We ran PBE+D3(BJ)-ATM on TiN (under biaxial strain of +1.5% in the (001) plane) (remark: without LO-TO splitting) and found that its highest optical phonon frequency at Γ is 545 cm^-1.

When ε-FeSi (uniaxial [111] strain of +0.8%) is calculated with SevenNet-0 (machine-learned potential), the mean atomic volume is 11.0 A^3/atom.

We ran PBEsol on MgHg3Zn2Te6 (P3m1) and found that its formation enthalpy is -0.31 eV/atom.

We ran BLYP on Ta₂W₂Ge₃Si₅ (Pm, monoclinic) (uniaxial strain ∥ [001]: +3.6%, transverse dimensions constant) and found that its theoretical electronic band gap is 0.00 eV.

When 8H-ZnS (P = 4 GPa) is calculated with LDA, the effective mass of electrons is 0.18 m_e. In the lab, ZnS (phase not stated) at ambient pressure shows an electron mass of 0.28 m_e (at Γ).

When ordered Cd₀.₅Zn₀.₅S (P3m1, trigonal) (under biaxial strain of +3% in the (0001) plane, other dimensions fixed) is calculated with PBE+U, the directional harmonic mean hole mass ⟨1/m_h*⟩⁻¹ is 0.430 m_e.

When ScGe₂SbTe₅ (P3m1, trigonal) is calculated with LDA (remark: doubtful: it includes the strain energy of another functional's geometry), the formation enthalpy is -0.39 eV/atom.

When TiIrO4 (P21/c) is calculated with PBE, the mean atomic volume is 10.8 A^3/atom.